First-principles data

When the Al(111)/wz-AlN(0001)/Al(111) heterostructure under short-circuit conditions (8 cation planes thick, fcc Al strained to fit the film, abrupt single-domain model, polarized from bottom to top, with one N vacancy in the layer of cation plane 3 from the bottom, one per 58 Å², neutral cell, planes counted from the interface that the polarization points away from) is calculated with r2SCAN+rVV10 (remark: not checked against measurements; an electrode reconstructed), the out-of-plane component of the cation–anion relative polar displacement for cation layer 7 is 0.60 Å and the out-of-plane component of the cation–anion relative polar displacement for cation layer 8 is 0.64 Å.